Relaxed structures from a DFT study of Ca at the Σ5 (310)[001] symmetric tilt grain boundary in fcc Cu

They can include metastable forms and reference structures, such as a clean host or a free molecule. Learned potentials proposed many of the starting structures, and made any amorphous part.

A periodic cell (CaCu159), relaxed in r2SCAN with the first 24 atoms held:
160
Lattice="7.1513 5.6536 0 -7.1513 5.6536 0 0 0 23.2678" pbc="T T T"
Cu 0.894 0.896 0
Cu -4.469 4.713 0
Cu -0.894 4.713 0
Cu 2.682 4.714 0
Cu -2.682 6.549 0
Cu 0.894 6.549 0
Cu 4.47 6.549 0
Cu -0.894 10.367 0
Cu -2.681 3.13 1.147
Cu 0.894 3.131 1.147
Cu -2.682 8.784 1.147
Cu 0.894 8.784 1.147
Cu -0.894 1.404 1.563
Cu -4.469 7.059 1.563
Cu -0.894 7.058 1.563
Cu 2.682 7.058 1.563
Cu -0.894 1.404 21.704
Cu -4.469 7.059 21.704
Cu -0.894 7.058 21.704
Cu 2.682 7.058 21.704
Cu -2.681 3.13 22.12
Cu 0.894 3.131 22.12
Cu -2.682 8.784 22.12
Cu 0.894 8.784 22.12
Cu -6.25 5.361 2.082
Cu -2.676 5.36 2.091
Cu 0.888 5.36 2.091
Cu 4.464 5.361 2.082
Cu -4.466 3.705 2.688
Cu -0.893 3.702 2.69
Cu 2.679 3.706 2.688
Cu -0.894 9.364 2.682
Cu 0.898 1.964 3.27
Cu -2.677 7.617 3.277
Cu 0.89 7.618 3.277
Cu 4.465 7.617 3.27
Cu -4.455 5.942 3.806
Cu -0.893 5.935 3.823
Cu 2.67 5.942 3.806
Cu 6.259 5.95 3.789
Cu -2.675 4.244 4.375
Cu 0.888 4.244 4.377
Cu 4.464 4.263 4.352
Cu 0.901 9.918 4.351
Cu -0.892 2.555 4.944
Cu 2.687 2.556 4.943
Cu -0.892 8.218 4.934
Cu 2.68 8.209 4.942
Cu 0.907 0.866 5.486
Cu -2.672 6.506 5.517
Cu 0.887 6.505 5.517
Cu 4.46 6.518 5.487
Cu -0.89 10.508 6.02
Cu -4.45 4.824 6.057
Cu -0.892 4.796 6.09
Cu 2.667 4.823 6.057
Cu -2.679 8.812 6.587
Cu 0.895 8.812 6.586
Cu -2.694 3.11 6.653
Cu 0.909 3.11 6.653
Cu -0.891 1.445 7.175
Cu -4.454 7.082 7.197
Cu -0.891 7.078 7.182
Cu 2.672 7.081 7.197
Cu -6.223 5.438 7.714
Cu 4.441 5.438 7.713
Cu -2.675 5.358 7.785
Cu 0.891 5.358 7.786
Cu -0.891 9.434 8.246
Cu -0.89 3.632 8.342
Cu -4.484 3.739 8.327
Cu 2.702 3.739 8.325
Cu -2.64 7.671 8.764
Cu 0.86 7.674 8.763
Cu 0.981 1.972 8.954
Cu 4.388 7.627 8.954
Cu -0.891 5.857 9.428
Cu 6.26 6.03 9.362
Cu -4.317 6.015 9.56
Cu 2.537 6.014 9.562
Cu 4.46 4.527 9.963
Cu 0.911 10.182 9.966
Cu -2.71 4.209 10.122
Cu 0.929 4.205 10.123
Cu -0.893 2.497 10.491
Cu 2.915 2.586 10.476
Cu 2.458 8.239 10.478
Ca -0.889 8.276 10.806
Cu 1.106 1.123 11.521
Cu 4.266 6.775 11.527
Cu -0.889 4.762 11.624
Cu 6.263 5.367 11.645
Cu -4.578 4.705 11.667
Cu 2.8 4.706 11.666
Cu -2.817 6.391 11.937
Cu 1.034 6.391 11.948
Cu -0.888 2.408 12.785
Cu 2.764 2.502 12.805
Cu 2.608 8.157 12.806
Cu -2.703 4.139 13.187
Cu 0.926 4.139 13.187
Cu 4.622 4.196 13.209
Cu -0.885 7.986 13.211
Cu 0.753 9.851 13.208
Cu -0.891 5.76 13.811
Cu -4.529 5.87 13.785
Cu 2.751 5.869 13.785
Cu 6.261 5.922 13.93
Cu 0.926 1.918 14.374
Cu 4.448 7.572 14.373
Cu -2.763 7.514 14.461
Cu 0.987 7.515 14.466
Cu -0.889 3.589 14.948
Cu -4.487 3.649 14.96
Cu 2.707 3.648 14.959
Cu -0.889 9.347 15.089
Cu -6.241 5.329 15.54
Cu -2.694 5.282 15.495
Cu 0.915 5.282 15.495
Cu 4.462 5.329 15.54
Cu -0.891 7.005 16.047
Cu -0.891 1.376 16.109
Cu -4.488 7.007 16.098
Cu 2.71 7.006 16.099
Cu -2.683 3.06 16.648
Cu 0.904 3.059 16.648
Cu -2.691 8.718 16.672
Cu 0.91 8.718 16.674
Cu -4.464 4.761 17.222
Cu -0.891 4.759 17.186
Cu 2.681 4.76 17.221
Cu -0.892 10.439 17.261
Cu -2.675 6.452 17.748
Cu 0.892 6.452 17.747
Cu 0.896 0.808 17.786
Cu 4.473 6.461 17.788
Cu -0.892 2.517 18.337
Cu 2.682 2.509 18.34
Cu -0.892 8.16 18.32
Cu 2.684 8.163 18.34
Cu -2.675 4.215 18.901
Cu 0.891 4.215 18.902
Cu 4.467 4.214 18.918
Cu 0.899 9.868 18.918
Cu -0.892 5.908 19.45
Cu -4.462 5.91 19.465
Cu 2.676 5.91 19.463
Cu 6.259 5.916 19.481
Cu 0.896 1.941 20.001
Cu -2.677 7.588 19.991
Cu 0.891 7.588 19.991
Cu 4.47 7.594 20.001
Cu -4.467 3.687 20.582
Cu -0.894 3.689 20.582
Cu 2.679 3.687 20.581
Cu -0.894 9.338 20.579
Cu -6.254 5.351 21.185
Cu -2.677 5.351 21.18
Cu 0.891 5.352 21.18
Cu 4.468 5.35 21.184

A periodic cell (CaCu159), relaxed in r2SCAN with the first 24 atoms held:
160
Lattice="7.1513 5.6536 0 -7.1513 5.6536 0 0 0 23.2678" pbc="T T T"
Cu 0.894 0.896 0
Cu -4.469 4.713 0
Cu -0.894 4.713 0
Cu 2.682 4.714 0
Cu -2.682 6.549 0
Cu 0.894 6.549 0
Cu 4.47 6.549 0
Cu -0.894 10.367 0
Cu -2.681 3.13 1.147
Cu 0.894 3.131 1.147
Cu -2.682 8.784 1.147
Cu 0.894 8.784 1.147
Cu -0.894 1.404 1.563
Cu -4.469 7.059 1.563
Cu -0.894 7.058 1.563
Cu 2.682 7.058 1.563
Cu -0.894 1.404 21.704
Cu -4.469 7.059 21.704
Cu -0.894 7.058 21.704
Cu 2.682 7.058 21.704
Cu -2.681 3.13 22.12
Cu 0.894 3.131 22.12
Cu -2.682 8.784 22.12
Cu 0.894 8.784 22.12
Cu -6.257 5.354 2.084
Cu -2.681 5.357 2.085
Cu 0.893 5.357 2.085
Cu 4.469 5.353 2.084
Cu -4.47 3.695 2.688
Cu -0.894 3.704 2.673
Cu 2.683 3.696 2.689
Cu -0.894 9.348 2.693
Cu 0.901 1.95 3.26
Cu -2.676 7.604 3.278
Cu 0.888 7.603 3.278
Cu 4.463 7.604 3.26
Cu -4.458 5.926 3.8
Cu -0.893 5.922 3.816
Cu 2.672 5.926 3.801
Cu 6.258 5.928 3.799
Cu -2.677 4.228 4.359
Cu 0.89 4.229 4.36
Cu 4.469 4.238 4.363
Cu 0.897 9.891 4.362
Cu -0.892 2.544 4.898
Cu 2.691 2.532 4.938
Cu 2.676 8.186 4.938
Cu -0.892 8.19 4.951
Cu 0.912 0.844 5.474
Cu -2.671 6.474 5.513
Cu 0.885 6.473 5.516
Cu 4.454 6.496 5.475
Cu -4.445 4.794 6.042
Cu 2.661 4.795 6.044
Cu -0.891 10.468 6.044
Cu -0.892 4.768 6.079
Cu -2.682 3.086 6.62
Cu 0.898 3.087 6.62
Cu -2.684 8.75 6.611
Cu 0.899 8.75 6.611
Cu -0.89 1.461 7.102
Cu -4.444 7.049 7.201
Cu -0.892 7.012 7.192
Cu 2.662 7.049 7.2
Cu -6.209 5.392 7.677
Cu 4.427 5.391 7.678
Cu -2.671 5.322 7.799
Cu 0.886 5.321 7.799
Cu -4.438 3.671 8.271
Cu 2.658 3.67 8.274
Cu -0.891 9.306 8.25
Cu -0.892 3.647 8.356
Cu 0.856 7.551 8.85
Cu 0.943 1.954 8.93
Cu -2.64 7.553 8.851
Cu 4.425 7.608 8.93
Cu 6.259 5.97 9.176
Cu -0.891 5.859 9.533
Cu -4.453 5.954 9.523
Cu 2.672 5.952 9.521
Cu 4.478 4.228 9.81
Cu 0.894 9.885 9.808
Cu -2.748 4.202 10.138
Cu 0.965 4.201 10.139
Cu -0.891 2.435 10.473
Cu 2.867 2.573 10.462
Cu -0.891 8.108 10.459
Cu 2.501 8.227 10.459
Cu 1.141 1.379 11.641
Cu -0.891 4.672 11.631
Cu -4.693 4.8 11.632
Cu 2.913 4.799 11.63
Ca 6.262 5.126 11.633
Cu -2.678 6.508 11.634
Cu 0.895 6.507 11.635
Cu 4.228 7.028 11.628
Cu -0.891 2.439 12.797
Cu 2.873 2.576 12.808
Cu -0.889 8.111 12.806
Cu 2.502 8.23 12.804
Cu -2.746 4.203 13.125
Cu 0.967 4.201 13.123
Cu 4.478 4.235 13.456
Cu 0.894 9.888 13.457
Cu -0.888 5.858 13.731
Cu -4.45 5.954 13.744
Cu 2.669 5.954 13.742
Cu 6.262 5.976 14.091
Cu 0.948 1.956 14.336
Cu 4.425 7.612 14.338
Cu -2.634 7.554 14.415
Cu 0.858 7.556 14.414
Cu -0.89 3.648 14.912
Cu -4.44 3.673 14.993
Cu 2.66 3.672 14.994
Cu -0.891 9.309 15.014
Cu -2.668 5.323 15.466
Cu 0.889 5.324 15.466
Cu -6.209 5.394 15.588
Cu 4.428 5.394 15.587
Cu -4.441 7.049 16.066
Cu -0.889 7.014 16.073
Cu 2.662 7.05 16.066
Cu -0.89 1.463 16.166
Cu -2.68 3.089 16.646
Cu 0.9 3.088 16.646
Cu -2.681 8.752 16.656
Cu 0.9 8.753 16.655
Cu -4.445 4.796 17.224
Cu -0.891 4.77 17.189
Cu 2.662 4.796 17.224
Cu -0.892 10.468 17.222
Cu 0.914 0.844 17.791
Cu -2.668 6.475 17.751
Cu 0.888 6.475 17.752
Cu 4.455 6.498 17.791
Cu 2.691 2.533 18.33
Cu -0.891 8.191 18.316
Cu 2.676 8.186 18.329
Cu -0.892 2.547 18.369
Cu -2.676 4.231 18.908
Cu 0.892 4.23 18.906
Cu 4.469 4.238 18.904
Cu 0.897 9.893 18.904
Cu -4.458 5.927 19.466
Cu -0.892 5.923 19.451
Cu 2.673 5.927 19.466
Cu 6.258 5.929 19.468
Cu 0.901 1.951 20.006
Cu -2.674 7.604 19.988
Cu 0.889 7.605 19.99
Cu 4.464 7.605 20.006
Cu -4.471 3.696 20.579
Cu -0.893 3.706 20.595
Cu 2.683 3.697 20.581
Cu -0.894 9.349 20.574
Cu -6.256 5.355 21.181
Cu -2.68 5.358 21.182
Cu 0.895 5.358 21.182
Cu 4.47 5.355 21.181

A slab (CaCu159), relaxed in r2SCAN with the first 24 atoms held:
160
Lattice="7.1513 5.6536 0 -7.1513 5.6536 0 0 0 35.08" pbc="T T F"
Cu -0.896 1.426 16.55
Cu -4.472 7.081 16.55
Cu -0.896 7.08 16.55
Cu 2.679 7.08 16.55
Cu -2.684 3.153 16.962
Cu 0.891 3.153 16.962
Cu -2.684 8.807 16.962
Cu 0.891 8.807 16.962
Cu 0.891 0.918 18.105
Cu -4.472 4.739 18.09
Cu -0.896 4.739 18.09
Cu 2.679 4.74 18.09
Cu -2.684 6.572 18.105
Cu 0.891 6.572 18.105
Cu 4.467 6.572 18.105
Cu -0.896 10.393 18.09
Cu -2.684 3.146 19.253
Cu 0.891 3.147 19.253
Cu -2.684 8.8 19.253
Cu 0.891 8.8 19.253
Cu -0.896 1.416 19.671
Cu -4.472 7.071 19.671
Cu -0.896 7.07 19.671
Cu 2.679 7.07 19.671
Cu -4.465 4.873 6.498
Cu -0.889 4.873 6.498
Cu 2.687 4.873 6.498
Cu -0.89 10.527 6.498
Cu 0.899 0.873 7.001
Cu -2.677 6.526 7.001
Cu 0.899 6.526 7.001
Cu 4.474 6.527 7.001
Cu -0.889 2.559 7.477
Cu 2.686 2.559 7.477
Cu -0.889 8.213 7.478
Cu 2.686 8.213 7.477
Cu -2.677 4.226 8.012
Cu 0.898 4.226 8.012
Cu 4.474 4.226 8.013
Cu 0.899 9.88 8.013
Cu -4.466 5.981 8.636
Cu -0.89 5.981 8.636
Cu 2.686 5.981 8.636
Cu 6.261 5.981 8.637
Cu 0.897 2.027 9.194
Cu -2.679 7.681 9.193
Cu 0.897 7.681 9.194
Cu 4.473 7.681 9.194
Cu -4.467 3.709 9.751
Cu -0.891 3.709 9.75
Cu 2.684 3.709 9.75
Cu -0.891 9.363 9.75
Cu -6.255 5.392 10.313
Cu -2.679 5.392 10.312
Cu 0.896 5.392 10.312
Cu 4.472 5.392 10.313
Cu -0.891 1.436 10.885
Cu -4.467 7.089 10.884
Cu -0.891 7.089 10.884
Cu 2.684 7.089 10.884
Cu -2.68 3.132 11.455
Cu 0.896 3.132 11.454
Cu -2.68 8.786 11.454
Cu 0.896 8.786 11.454
Cu -4.467 4.826 12.018
Cu -0.892 4.826 12.017
Cu 2.683 4.827 12.018
Cu -0.892 10.48 12.017
Cu 0.895 0.862 12.579
Cu -2.68 6.516 12.579
Cu 0.895 6.515 12.579
Cu 4.471 6.516 12.579
Cu -0.893 2.562 13.146
Cu 2.683 2.562 13.145
Cu -0.893 8.216 13.145
Cu 2.682 8.216 13.146
Cu -2.682 4.261 13.719
Cu 0.893 4.261 13.719
Cu 4.469 4.261 13.718
Cu 0.893 9.915 13.718
Cu -4.471 5.954 14.285
Cu -0.895 5.954 14.285
Cu 2.68 5.954 14.284
Cu 6.256 5.954 14.284
Cu 0.892 1.977 14.824
Cu -2.683 7.63 14.825
Cu 0.892 7.631 14.825
Cu 4.468 7.63 14.825
Cu -4.472 3.718 15.404
Cu -0.896 3.718 15.404
Cu 2.68 3.718 15.404
Cu -0.896 9.371 15.404
Cu -6.259 5.379 16.006
Cu -2.684 5.379 16.006
Cu 0.893 5.379 16.006
Cu 4.468 5.379 16.006
Cu -6.26 5.372 20.202
Cu -2.684 5.372 20.2
Cu 0.89 5.372 20.2
Cu 4.466 5.372 20.202
Cu -4.472 3.712 20.803
Cu -0.897 3.711 20.804
Cu 2.679 3.712 20.803
Cu -0.897 9.366 20.8
Cu 0.891 1.97 21.393
Cu -2.683 7.624 21.39
Cu 0.892 7.624 21.39
Cu 4.469 7.623 21.392
Cu -4.469 5.945 21.93
Cu -0.895 5.944 21.93
Cu 2.681 5.945 21.93
Cu 6.257 5.942 21.932
Cu -2.681 4.255 22.489
Cu 0.893 4.255 22.49
Cu 4.472 4.253 22.494
Cu 0.891 9.907 22.493
Cu -0.893 2.557 23.069
Cu 2.684 2.559 23.068
Cu -0.893 8.216 23.064
Cu 2.68 8.213 23.068
Cu 0.892 0.856 23.632
Cu -2.679 6.518 23.632
Cu 0.892 6.518 23.632
Cu 4.472 6.51 23.633
Cu -4.47 4.823 24.188
Cu -0.894 4.823 24.198
Cu 2.682 4.822 24.189
Cu -0.894 10.468 24.209
Cu -2.68 3.117 24.761
Cu 0.892 3.117 24.761
Cu -2.676 8.786 24.777
Cu 0.889 8.787 24.776
Cu -0.893 1.42 25.338
Cu -4.468 7.094 25.329
Cu -0.893 7.112 25.331
Cu 2.682 7.094 25.329
Cu -6.25 5.417 25.888
Cu -2.686 5.409 25.874
Cu 0.899 5.408 25.874
Cu 4.463 5.416 25.887
Cu -4.449 3.715 26.429
Cu -0.892 3.668 26.427
Cu 2.665 3.715 26.43
Cu -0.891 9.354 26.526
Cu 0.908 1.943 27.084
Cu -2.646 7.636 27.068
Cu 0.865 7.636 27.066
Cu 4.462 7.596 27.083
Cu -0.892 5.894 27.517
Cu 6.26 5.923 27.643
Cu -4.406 5.978 27.616
Cu 2.623 5.977 27.615
Cu -2.665 4.253 28.085
Cu 0.883 4.254 28.085
Cu 4.406 4.321 28.057
Cu 0.964 9.976 28.057
Cu -0.892 2.592 28.583
Cu 2.719 2.628 28.583
Cu 2.651 8.281 28.583
Ca -0.887 8.109 29.337

A slab (CaCu159), relaxed in r2SCAN with the first 24 atoms held:
160
Lattice="7.1513 5.6536 0 -7.1513 5.6536 0 0 0 35.08" pbc="T T F"
Cu -0.896 1.426 16.55
Cu -4.472 7.081 16.55
Cu -0.896 7.08 16.55
Cu 2.679 7.08 16.55
Cu -2.684 3.153 16.962
Cu 0.891 3.153 16.962
Cu -2.684 8.807 16.962
Cu 0.891 8.807 16.962
Cu 0.891 0.918 18.105
Cu -4.472 4.739 18.09
Cu -0.896 4.739 18.09
Cu 2.679 4.74 18.09
Cu -2.684 6.572 18.105
Cu 0.891 6.572 18.105
Cu 4.467 6.572 18.105
Cu -0.896 10.393 18.09
Cu -2.684 3.146 19.253
Cu 0.891 3.147 19.253
Cu -2.684 8.8 19.253
Cu 0.891 8.8 19.253
Cu -0.896 1.416 19.671
Cu -4.472 7.071 19.671
Cu -0.896 7.07 19.671
Cu 2.679 7.07 19.671
Ca -2.678 6.932 6.083
Cu -4.595 4.721 6.467
Cu -0.764 4.722 6.468
Cu 2.632 4.857 6.503
Cu -0.834 10.512 6.502
Cu 0.945 0.87 6.979
Cu 0.853 6.523 6.98
Cu 4.474 6.493 6.989
Cu -0.878 2.51 7.487
Cu 2.673 8.163 7.486
Cu 2.559 2.642 7.579
Cu -0.762 8.295 7.577
Cu -2.678 4.229 7.907
Cu 4.475 4.196 7.963
Cu 0.87 4.268 8.107
Cu 0.925 9.923 8.107
Cu -4.403 5.994 8.561
Cu -0.952 5.995 8.562
Cu 2.687 5.966 8.643
Cu 6.259 5.966 8.643
Cu -2.678 7.682 9.142
Cu 0.873 2.004 9.224
Cu 0.92 7.659 9.225
Cu 4.473 7.673 9.18
Cu -4.438 3.714 9.742
Cu -0.921 3.715 9.742
Cu 2.69 3.721 9.793
Cu -0.897 9.374 9.793
Cu -6.238 5.397 10.327
Cu -2.679 5.396 10.27
Cu 0.88 5.398 10.326
Cu 4.472 5.39 10.311
Cu -0.903 1.435 10.892
Cu -4.454 7.086 10.861
Cu -0.904 7.087 10.862
Cu 2.696 7.088 10.893
Cu -2.68 3.134 11.454
Cu 0.887 3.134 11.457
Cu -2.68 8.783 11.459
Cu 0.905 8.787 11.457
Cu -4.456 4.828 12.015
Cu -0.903 4.828 12.015
Cu 2.683 4.832 12.031
Cu -0.891 10.485 12.032
Cu 0.902 0.866 12.574
Cu -2.68 6.513 12.566
Cu 0.889 6.519 12.574
Cu 4.471 6.515 12.586
Cu -0.895 2.563 13.15
Cu 2.682 2.561 13.138
Cu -0.893 8.215 13.138
Cu 2.684 8.217 13.15
Cu -2.682 4.261 13.723
Cu 0.889 4.263 13.719
Cu 4.469 4.261 13.723
Cu 0.898 9.916 13.719
Cu -4.469 5.955 14.284
Cu -0.898 5.955 14.284
Cu 2.676 5.956 14.289
Cu 6.26 5.955 14.288
Cu 0.894 1.978 14.822
Cu -2.684 7.63 14.82
Cu 0.89 7.632 14.822
Cu 4.468 7.63 14.827
Cu -4.472 3.719 15.407
Cu -0.896 3.719 15.407
Cu 2.679 3.717 15.402
Cu -0.895 9.37 15.401
Cu -6.258 5.379 16.006
Cu -2.684 5.38 16.007
Cu 0.891 5.379 16.006
Cu 4.468 5.378 16.007
Cu -6.26 5.373 20.199
Cu -2.685 5.373 20.2
Cu 0.891 5.373 20.199
Cu 4.467 5.373 20.199
Cu -4.472 3.713 20.802
Cu -0.897 3.713 20.802
Cu 2.679 3.713 20.801
Cu -0.896 9.366 20.802
Cu 0.892 1.97 21.393
Cu -2.683 7.624 21.393
Cu 0.893 7.623 21.393
Cu 4.468 7.623 21.393
Cu -4.47 5.945 21.931
Cu -0.894 5.945 21.931
Cu 2.682 5.945 21.932
Cu 6.257 5.945 21.931
Cu -2.682 4.256 22.488
Cu 0.894 4.255 22.488
Cu 4.47 4.256 22.488
Cu 0.894 9.909 22.488
Cu -0.893 2.56 23.067
Cu 2.682 2.56 23.067
Cu -0.893 8.214 23.067
Cu 2.682 8.214 23.067
Cu 0.894 0.859 23.637
Cu -2.682 6.513 23.636
Cu 0.894 6.513 23.637
Cu 4.47 6.513 23.637
Cu -4.47 4.822 24.195
Cu -0.894 4.822 24.195
Cu 2.681 4.822 24.195
Cu -0.894 10.476 24.195
Cu -2.682 3.127 24.762
Cu 0.894 3.127 24.762
Cu -2.682 8.78 24.762
Cu 0.894 8.78 24.762
Cu -0.893 1.441 25.332
Cu -4.469 7.094 25.332
Cu -0.893 7.094 25.332
Cu 2.682 7.094 25.333
Cu -6.257 5.412 25.892
Cu -2.682 5.412 25.891
Cu 0.894 5.412 25.891
Cu 4.47 5.412 25.891
Cu -4.468 3.712 26.441
Cu -0.892 3.712 26.441
Cu 2.683 3.712 26.442
Cu -0.892 9.366 26.441
Cu 0.897 1.957 27.066
Cu -2.679 7.611 27.066
Cu 0.897 7.611 27.066
Cu 4.473 7.611 27.066
Cu -4.468 5.944 27.605
Cu -0.892 5.944 27.605
Cu 2.684 5.944 27.606
Cu 6.26 5.944 27.606
Cu -2.679 4.256 28.078
Cu 0.897 4.256 28.078
Cu 4.472 4.256 28.078
Cu 0.897 9.91 28.079
Cu -0.891 2.603 28.58
Cu 2.684 2.603 28.58
Cu -0.891 8.257 28.58
Cu 2.684 8.257 28.58

A slab (CaCu160), relaxed in r2SCAN with the first 24 atoms held:
161
Lattice="7.1513 5.6536 0 -7.1513 5.6536 0 0 0 35.08" pbc="T T F"
Cu -0.896 1.426 16.55
Cu -4.472 7.081 16.55
Cu -0.896 7.08 16.55
Cu 2.679 7.08 16.55
Cu -2.684 3.153 16.962
Cu 0.891 3.153 16.962
Cu -2.684 8.807 16.962
Cu 0.891 8.807 16.962
Cu 0.891 0.918 18.105
Cu -4.472 4.739 18.09
Cu -0.896 4.739 18.09
Cu 2.679 4.74 18.09
Cu -2.684 6.572 18.105
Cu 0.891 6.572 18.105
Cu 4.467 6.572 18.105
Cu -0.896 10.393 18.09
Cu -2.684 3.146 19.253
Cu 0.891 3.147 19.253
Cu -2.684 8.8 19.253
Cu 0.891 8.8 19.253
Cu -0.896 1.416 19.671
Cu -4.472 7.071 19.671
Cu -0.896 7.07 19.671
Cu 2.679 7.07 19.671
Ca 0.897 3.001 5.238
Cu -4.483 4.9 6.491
Cu -0.95 4.889 6.505
Cu 2.746 4.888 6.505
Cu -0.874 10.554 6.49
Cu 0.899 6.492 6.949
Cu 0.898 0.849 7.035
Cu -2.699 6.55 6.986
Cu 4.495 6.55 6.986
Cu -0.907 2.566 7.469
Cu 2.704 2.567 7.468
Cu -0.883 8.208 7.457
Cu 2.679 8.209 7.457
Cu -2.706 4.23 8.019
Cu 0.899 4.237 7.989
Cu 4.502 4.23 8.019
Cu 0.897 9.862 8.021
Cu -0.9 5.995 8.643
Cu 2.695 5.995 8.643
Cu -4.459 5.984 8.656
Cu 6.252 5.984 8.655
Cu 0.897 2.038 9.208
Cu -2.671 7.681 9.199
Cu 0.896 7.66 9.174
Cu 4.464 7.681 9.199
Cu -0.894 3.713 9.742
Cu 2.688 3.714 9.742
Cu -4.474 3.702 9.75
Cu -0.885 9.356 9.75
Cu -6.255 5.397 10.306
Cu -2.678 5.391 10.315
Cu 0.897 5.386 10.298
Cu 4.47 5.392 10.316
Cu -0.894 1.445 10.89
Cu -4.464 7.098 10.889
Cu -0.886 7.091 10.894
Cu 2.679 7.091 10.894
Cu 0.896 8.784 11.448
Cu -2.683 3.134 11.454
Cu 0.896 3.137 11.464
Cu -2.678 8.788 11.456
Cu -4.471 4.83 12.014
Cu -0.891 4.826 12.015
Cu 2.681 4.827 12.015
Cu -0.89 10.483 12.015
Cu 0.895 0.865 12.576
Cu -2.68 6.517 12.58
Cu 0.895 6.513 12.578
Cu 4.47 6.516 12.579
Cu -0.896 2.565 13.148
Cu 2.683 2.565 13.149
Cu -0.892 8.219 13.149
Cu 2.68 8.219 13.149
Cu -2.684 4.263 13.718
Cu 0.893 4.262 13.726
Cu 4.469 4.263 13.719
Cu 0.893 9.916 13.717
Cu -4.472 5.955 14.283
Cu -0.895 5.953 14.284
Cu 2.68 5.954 14.285
Cu 6.256 5.956 14.284
Cu 0.892 1.978 14.822
Cu -2.682 7.631 14.825
Cu 0.892 7.631 14.823
Cu 4.466 7.631 14.824
Cu -4.472 3.72 15.406
Cu -0.897 3.718 15.405
Cu 2.681 3.719 15.406
Cu -0.896 9.375 15.406
Cu -6.258 5.38 16.005
Cu -2.684 5.379 16.006
Cu 0.892 5.379 16.01
Cu 4.469 5.38 16.006
Cu -6.26 5.373 20.201
Cu -2.685 5.372 20.2
Cu 0.891 5.372 20.199
Cu 4.468 5.373 20.2
Cu -4.472 3.712 20.802
Cu -0.897 3.712 20.803
Cu 2.68 3.713 20.802
Cu -0.896 9.366 20.803
Cu 0.893 1.97 21.393
Cu -2.683 7.623 21.392
Cu 0.893 7.623 21.393
Cu 4.468 7.623 21.392
Cu -4.47 5.945 21.932
Cu -0.894 5.944 21.931
Cu 2.682 5.944 21.931
Cu 6.258 5.944 21.932
Cu -2.682 4.255 22.489
Cu 0.894 4.255 22.488
Cu 4.47 4.255 22.488
Cu 0.894 9.909 22.489
Cu -0.893 2.559 23.068
Cu 2.683 2.56 23.067
Cu -0.893 8.213 23.068
Cu 2.682 8.213 23.068
Cu 0.894 0.859 23.637
Cu -2.681 6.513 23.637
Cu 0.894 6.513 23.637
Cu 4.469 6.513 23.637
Cu -4.47 4.821 24.196
Cu -0.894 4.822 24.195
Cu 2.682 4.822 24.195
Cu -0.894 10.475 24.196
Cu -2.682 3.126 24.763
Cu 0.894 3.126 24.762
Cu -2.682 8.78 24.763
Cu 0.894 8.78 24.763
Cu -0.893 1.44 25.333
Cu -4.468 7.094 25.333
Cu -0.893 7.094 25.333
Cu 2.683 7.094 25.333
Cu -6.257 5.411 25.892
Cu -2.681 5.411 25.892
Cu 0.895 5.412 25.892
Cu 4.47 5.412 25.892
Cu -4.468 3.711 26.442
Cu -0.892 3.712 26.442
Cu 2.684 3.712 26.442
Cu -0.892 9.365 26.442
Cu 0.897 1.957 27.067
Cu -2.678 7.611 27.067
Cu 0.897 7.611 27.068
Cu 4.472 7.61 27.068
Cu -4.467 5.943 27.606
Cu -0.891 5.944 27.607
Cu 2.684 5.944 27.607
Cu 6.26 5.944 27.607
Cu -2.678 4.255 28.079
Cu 0.897 4.255 28.079
Cu 4.473 4.256 28.079
Cu 0.897 9.909 28.08
Cu -0.891 2.603 28.581
Cu 2.685 2.603 28.581
Cu -0.891 8.258 28.581
Cu 2.684 8.257 28.582
